monoclinic Hg$_2$Ge$_2$SeS (P2$_1$/m) by GGA-PBEsol → lattice constant a 7.101 Å, lattice constant b 5.472 Å, lattice constant c 7.385 Å, density 7.703 g/cm³, mean distance to the nearest neighbour 2.627 Å, β of the conventional cell 98.96 °
USbAsO$_6$, two-dimensional crystal by HSE (remark: doubtful) → ionization energy 6.93 eV
rhombohedral Fe$_6$ZrGe$_4$ (R$\bar{3}$m), spins parallel by PBEsol+SOC → density of states within about 0.4 eV of the Fermi level 1.073 states/eV per atom, largest spin moment on one atom 1.744 μB, largest orbital moment on one atom, in size 0.052 μB
BiNi2GaO6 (R3), -1.2% biaxial strain in the (11-20) plane by MACE-MPA-0 (machine-learned potential) → energy relative to the unstrained cell 2.960 meV/atom, mean in-plane stress, positive in tension -3.553 GPa